Calculated properties

Within r2SCAN, cubic MgZrPdAg (F-43m) is found to have a DOS within ~0.2 eV of EF of 0.735 states/eV per atom, an average electron speed at the Fermi level of 4.272 10⁵ m/s, a directionally averaged bare plasma frequency of 4.637 eV and a product of resistivity and electron mean free path, averaged over directions of 11.23 10⁻¹⁶ Ω m².
tetragonal GaAl2As3 (I-4m2) (at 2 GPa) was studied in LDA, where its calculated band gap equals 1.26 eV.
tetragonal CuAuHgSiSe4 (I-4) was studied in HSE06, where its hole effective mass (harmonic mean over directions) equals 0.192 mₑ.
Within GFN1-xTB (tight binding), Al5P4As (I-4m2) is found to have an elastic tensor component C44 of 47.21 GPa, a VRH Poisson's ratio of 0.277, a theoretical Vickers hardness (Hv, empirical model) of 5.459 GPa, an isotropic aggregate VP of 6.743 km s⁻¹, a transverse sound velocity vt of the polycrystalline aggregate of 3.743 km s⁻¹ and a θD^el of 446.5 K.
Within DD-RSH-CAM, triclinic IBr3 (P-1) (at 3 GPa) is found to have a calculated band gap of 2.04 eV.
tetragonal RbNaMg2As2 (P4mm) was studied in HSE06, where its calculated smallest valence-to-conduction band gap at the same k-point equals 1.531 eV.
Within PBEsol, tetragonal SnGe4C (I-4m2) is found to have a lowest optical-branch frequency at the BZ center (negative for an imaginary mode) of 46.28 1/cm.
Within r2SCAN, tetragonal In2GaP2Sb (I-4m2) is found to have an atomic volume of 26.6 A^3/atom.